Simulation summary

rhombohedral Hf2CO (R-3m, #166) by GGA-PBEsol → second-order elastic constant C33 345.4 GPa, second-order elastic constant C44 131.7 GPa
tetragonal SnSiO4 (I41md, #109) by GGA-PBEsol → second-order elastic constant C33 570.0 GPa, second-order elastic constant C44 97.11 GPa, highest zone-center phonon frequency of the computed cell 854.9 cm^-1, Hill-averaged Poisson ratio 0.308, longitudinal wave velocity of the polycrystalline aggregate 7.677 km s⁻¹, S-wave velocity of the polycrystalline material 4.042 km s⁻¹
rhombohedral ZnZrO3 (R3c, #161) by GGA-PBEsol → second-order elastic constant C33 229.6 GPa, second-order elastic constant C44 68.95 GPa
tetragonal YVAl6 (I4mm, #107) by GGA-PBEsol → second-order elastic constant C33 184.0 GPa, second-order elastic constant C44 78.06 GPa, Hill-averaged Poisson ratio 0.191, longitudinal wave velocity of the polycrystalline aggregate 7.284 km s⁻¹, S-wave velocity of the polycrystalline material 4.503 km s⁻¹, θ_D^el 577.6 K
rhombohedral GeBi2Te4 (R3m, #160) by LDA → second-order elastic constant C33 55.39 GPa, second-order elastic constant C44 37.94 GPa
trigonal AlVC2 (P3m1, #156) by GGA-PBE → second-order elastic constant C33 188.8 GPa, second-order elastic constant C44 67.87 GPa
rhombohedral NaLiTaNbO6 (R3, #146) by GGA-PBE → second-order elastic constant C33 205.0 GPa, second-order elastic constant C44 43.00 GPa, highest zone-center phonon frequency of the computed cell 885.5 cm^-1, mixing enthalpy with respect to R3 Li2TaNbO6 and R3 Na2TaNbO6 16.42 meV atom⁻¹, Hill-averaged Poisson ratio 0.272, longitudinal wave velocity of the polycrystalline aggregate 5.524 km s⁻¹
hexagonal Sr2PtAgAs2 (P-6m2, #187) by GGA-PBEsol → second-order elastic constant C33 82.54 GPa, second-order elastic constant C44 29.13 GPa
tetragonal HfTiSiGeO8 (I-4m2, #119) by GGA-PBE → second-order elastic constant C33 388.7 GPa, second-order elastic constant C44 95.20 GPa, highest zone-center phonon frequency of the computed cell 992.9 cm^-1, mixing enthalpy with respect to I-4m2 HfTiSi2O8 and I-4m2 HfTiGe2O8 -4.193 meV atom⁻¹, Hill-averaged Poisson ratio 0.308, longitudinal wave velocity of the polycrystalline aggregate 7.582 km s⁻¹
trigonal HfZrS2Te2 (P3m1, #156) by PBE+D3(BJ) → second-order elastic constant C33 42.31 GPa, second-order elastic constant C44 13.31 GPa
rhombohedral VCoNiSi3 (R3m, #160) by GGA-PBEsol → second-order elastic constant C33 350.7 GPa, second-order elastic constant C44 83.92 GPa
AlB2-type YB2 by GGA-PBEsol → second-order elastic constant C33 350.6 GPa, second-order elastic constant C44 171.5 GPa, Hill-averaged Poisson ratio 0.147, longitudinal wave velocity of the polycrystalline aggregate 8.637 km s⁻¹, S-wave velocity of the polycrystalline material 5.556 km s⁻¹, θ_D^el 797.2 K
rhombohedral PbCdSeTe (R3m, #160) by GGA-PBE → second-order elastic constant C33 68.22 GPa, second-order elastic constant C44 21.15 GPa, Hill-averaged Poisson ratio 0.326, longitudinal wave velocity of the polycrystalline aggregate 3.114 km s⁻¹, S-wave velocity of the polycrystalline material 1.583 km s⁻¹, θ_D^el 171.4 K
hexagonal InAu2Bi (P-6m2, #187) by optB88-vdW → second-order elastic constant C33 113.4 GPa, second-order elastic constant C44 20.30 GPa, Hill-averaged Poisson ratio 0.400
trigonal TaSnS2Se2 (P3m1, #156) by PBE+D3(BJ) → second-order elastic constant C33 45.02 GPa, second-order elastic constant C44 14.12 GPa
Ta3NbS8 (P-3m1) by rVV10 → second-order elastic constant C33 52.11 GPa, second-order elastic constant C44 13.85 GPa, highest zone-center phonon frequency of the computed cell 359.0 cm^-1, mixing enthalpy with respect to P-3m1 TaS2 and P-3m1 NbS2 -2.417 meV atom⁻¹, Hill-averaged Poisson ratio 0.238